First-principles data

Within r2SCAN on HSE06 geometries, N on C's site in C (space group Fd-3m) (charge 0, spin 1/2, about C3v symmetry, nucleus: C with 4 C at 1.54 to 1.55 Å, 2.52 Å from the atom with the most spin, mean of 6 alike) (remark: in a test radical the isotropic part was over 25% off the all-electron value) is found to have a ¹³C isotropic hyperfine parameter a_iso of 10.2 MHz and a ¹³C anisotropic hyperfine parameter b (A∥ = a + 2b) of 1.19 MHz.
Within RPBE//rev-vdW-DF2, CHCHCHCH* → CHCHCHC* + H* on Mo(110) (remark: not checked against measurements) is found to have an energy change of the surface reaction, each species adsorbed on its own of -0.35 eV.
Within one-shot HSE06 on r2SCAN+rVV10 orbitals and geometries, a freestanding (-111)-oriented monoclinic Hf0.5Zr0.5O2 (P21/c) thin film with a thickness of 5 cation layers (Hf and Zr in alternate planes, in-plane lattice relaxed, with areas as cut, bare) (remark: not checked against measurements; the k-mesh can miss a band edge) is found to have an electron affinity E_vac − EC (bulk EC, avg. of both faces) of 2.50 eV.
Within DLPNO-CCSD(T)/CBS//B3LYP-D4 plus ωB97M-V/SMD solvation, the breaking of the Si-O bond in Si(OH)3-OH with HF2⁻ as the aqueous etching species (no further explicit waters, etchant at 1 mol/L, associative path) (remark: this method missed its lab check; with so few waters the separated reactants lie too high, so the etchant seems too reactive) is found to have a largest free energy barrier at 25 °C measured from the reactants or any preceding minimum of 35.5 kJ/mol and a log10 of the per-bond transition state theory rate in s⁻¹ at 25 °C in 1 M etchant of 6.6.
Within r2SCAN+rVV10, a gain peak (mostly the rock of CH3 bonded to N; the higher in wavenumber of 2 such) in the infrared difference spectrum (after less before, reacting groups only, field normal to the surface, 20 cm-1 line width) of the step Si-H* + Hf(NMe2)4 → Si-Hf(NMe2)3* + HNMe2 on dimerized 2×1 (100) surface of Si0.5Ge0.5 with one hydrogen atom chemisorbed on each dimer atom (1.2 nm² cell) (remark: not checked against measurements; this method's intensities are noisy on Si and Ge, and weak ones by twofold or more; one random arrangement of the alloy; the product may have lower forms) is found to have a gain in integrated IR intensity per cell, taken as that of one line of matching height of 11 km/mol.
The reaction Ru(EtCp)2 → C14H17Ru* + H* (by C-H scission; Ru(EtCp)2 = bis(ethylcyclopentadienyl)ruthenium) at a full inhibitor layer of hexafluoroacetylacetone (enol) (bound by Hhfac → C5HO2F6* + ½ H2; 2.5 per nm²), less one molecule per cell, on pristine Ru(0001) (1.57 nm² cell) was studied in r2SCAN+rVV10, where its QTAIM charge of the reacting C atom at the transition state equals -0.36 e and its QTAIM charge of the reacting H atom at the transition state equals 0.03 e.
(Mg, Ta)-codoped w-GaN with Mg on 16.7% and Ta on 8.33% of cation sites (stress-free, one quasi-random Ga36Mg8Ta4N48 cell) was studied in r2SCAN+rVV10 (remark: this method missed its lab check), where its in-plane optical dielectric constant (perpendicular to c) equals 5.49 and its optical dielectric constant along the c-axis equals 5.65.
A substitutional hafnium impurity at the indium site adjacent to an oxygen-site vacancy in indium gallium zinc oxide (space group P2/m, no. 10) (with its cations ordered, on the In site with 6 O neighbours at a mean 2.19 Å and the O site with 1 Ga + 3 In neighbours at a mean 2.15 Å, net spin 0 μB at charge +3 and 1 μB at charge +2) was studied in HISS (remark: one charge is never the lowest (negative U); the pair isn't bound at some charges; from an extrapolated curve; such values missed their lab check), where its lattice relaxation energy in charge state +2, starting from the relaxed structure of charge state +3 equals 1.03 eV and its Huang–Rhys S of the final charge state +2 after a vertical transition at the geometry of charge state +3 equals 41.
Within HSE06 hybrid DFT, O interstitial in amorphous Ga-Zn-O (Ga:Zn = 5:1) (at a site where it rests at charge 0 as a peroxide ion, with O bonded to Ga at 1.88 Å, Zn at 2.33 Å, and O bonded to Ga at 1.96 Å, Zn at 2.05 Å) (remark: a learned potential made the glass; not checked against measurements, and a related check on crystals missed; a single hole may be bound too weakly; one site in one model) is found to have an acceptor level (-/0) below Ec of 0.83 eV, a double acceptor level (2-/-) below Ec of 1.79 eV, an acceptor level (-/0) above Ev of 2.54 eV and a double acceptor level (2-/-) above Ev of 1.58 eV.
Within HSE06 on r2SCAN+rVV10 geometries, anatase TiO2 with 4 Ti replaced by Ta and 1 Ti vacancy per 16 f.u. (lowest arrangement found, stress-free, space group P-4m2) (remark: not checked against measurements) is found to have a computed electronic band gap of 3.50 eV.
A substitutional hydrogen impurity at the arsenic site in gallium monoarsenide (charge -2, H relaxed off the site, like an interstitial beside a vacancy, no free-carrier scattering, 1e20 defects/cm³) was studied in r2SCAN + T-matrix and Boltzmann transport (remark: this method missed its lab check on dopants that give free carriers; the defect's scattering is probably a little low; may not be converged in the phonon mesh; rough, as an atom is too loosely held to be harmonic), where its phonon thermal conductivity kph at 300 K for a Casimir length of 20 nm equals 4.26 W m-1 K-1, its phonon thermal conductivity kph at 300 K for a Casimir length of 100 nm equals 6.39 W m-1 K-1 and its phonon thermal conductivity kph at 300 K for a Casimir length of 1000 nm equals 7.88 W m-1 K-1.
2H-MoS2:As (P63/mmc, [As] = 7.7×10²⁰ cm⁻³, 2.08% of S sites) (bulk layered crystal, periodic array of neutral dopants, at the undoped r2SCAN+rVV10 lattice, no spin-orbit coupling) was studied in LAK on r2SCAN+rVV10 geometries (remark: not checked against measurements), where its energy of the conduction valley at K relative to the band edge (undoped host) equals 0.039 eV and its change on doping in the energy of the conduction valley at K relative to the band edge equals 0.025 eV.